Calculated properties

When the band of the rock of CH3 bonded to C (mixed with the skeletal bend at C bonded to three C and O; skeletal bend at Hf bonded to two Cl and three O; the 5th highest in wavenumber of 5 such; one mode per cell) at the reacting site after the step O-HfCl3* + tBuOH → O-HfCl2(OtBu)* + HCl (earlier: HfCl4 binds at O-H and loses Cl as HCl) on α-cristobalite SiO2(101) with 4.9 single silanols per nm² (1.6 nm² cell) is calculated with DFT-PBEsol (remark: not checked against measurements; the product may have lower forms; rough, from few k-points), the infrared intensity (per cell, summed over both in-plane directions) is 1.9 km/mol.